DFT results

Ba₂MnCoO₆ (P4/mmm)
functional: MACE-MPA-0 (machine-learned potential)
lowest ω_opt(Γ) (< 0 if imaginary): -137.2 cm⁻¹

sodium nitrate (R3m)
functional: HSE06@PBE
calculated VBM–CBM gap: 4.68 eV

Au₃Li (Pm3̄m)
functional: r2SCAN
Fermi velocity averaged over the Fermi surface: 8.911 10⁵ m/s
modulus of rigidity (Hill average): 27.04 GPa
polycrystalline Young's modulus (Hill): 75.24 GPa
c11: 139.7 GPa
c12: 103.2 GPa
c44: 35.17 GPa

copper indium oxide (P4mm), pressurized to 3 GPa
functional: PBE
electronic DOS in a window of about ±0.2 eV centered on the Fermi energy: 0.315 states/eV per atom
Fermi velocity averaged over the Fermi surface: 5.438 10⁵ m/s

Hf₆FeGa₂ (P6̄2m)
functional: PBEsol
average volume per atom: 18.5 Å³/atom

Li3BiNi2O6 (C2/m)
functional: PBE+U
a: 5.311 Å
cell length b: 9.243 Å
unit cell dimension c: 5.238 Å
∠(a, c) of the conventional cell: 109.0 degrees

R8 germanium
functional: PW91
electronic DOS in a window of about ±0.2 eV centered on the Fermi energy: 0.146 states/eV per atom

CoCu₂ (I4/mmm), +2.4% [001]/[100] shear strain
functional: PET-OMat-S (machine-learned potential)
energy difference ΔE with respect to the unstrained lattice: 1.813 meV/atom
shearing stress: 2.106 GPa